DFT results

GeSSe in P3m1, sheet, 3 layers
functional: PET-OMat-S+D3(BJ) (machine-learned potential)
cleavage energy: 0.35 J/m²

indium monosulfide (InS) in P63/mmc, 2D form, 1 layer
functional: PET-OMAD-S+D3(BJ) (machine-learned potential)
cleavage energy: 0.46 J/m²

lead selenide (PbSe) in Cmcm, 2D form, 2 layers
functional: rev-vdW-DF2
cleavage energy: 0.44 J/m²

In2TeSe in R3m, 2D form, 1 layer
functional: PBE+D4
cleavage energy: 0.31 J/m²